Calculations on monoclinic Sr₃La₂PuN₆ (C2/m) with r2SCAN meta-GGA yield a total magnetic moment per atom of 0.17 μ_B/atom.